Calculated properties

1. hR24-WB3 (space group R-3m): r2SCAN plasma energy 3.21 eV, √⟨v_F²⟩ 6.32 ×10⁵ m/s, electrical resistivity times electron MFP 31.7 ×10⁻¹⁶ Ω m², minimum plasma frequency 3.13 eV, maximum plasma frequency 3.36 eV, best-axis ρλ 30.8 ×10⁻¹⁶ Ω m²
2. ZrMo4 (space group #87): r2SCAN plasma energy 6.40 eV, √⟨v_F²⟩ 7.02 ×10⁵ m/s, electrical resistivity times electron MFP 8.86 ×10⁻¹⁶ Ω m², minimum plasma frequency 6.11 eV, maximum plasma frequency 6.95 eV, best-axis ρλ 7.53 ×10⁻¹⁶ Ω m²
3. LaRh3BP (space group #63): r2SCAN plasma energy 2.27 eV, √⟨v_F²⟩ 3.19 ×10⁵ m/s, electrical resistivity times electron MFP 31.8 ×10⁻¹⁶ Ω m², minimum plasma frequency 2.08 eV, maximum plasma frequency 2.41 eV, best-axis ρλ 27.0 ×10⁻¹⁶ Ω m²
4. SrAu4Zn2Al (space group R-3m): r2SCAN plasma energy 5.86 eV, √⟨v_F²⟩ 8.51 ×10⁵ m/s, electrical resistivity times electron MFP 13.3 ×10⁻¹⁶ Ω m², minimum plasma frequency 3.51 eV, maximum plasma frequency 6.74 eV, best-axis ρλ 10.7 ×10⁻¹⁶ Ω m²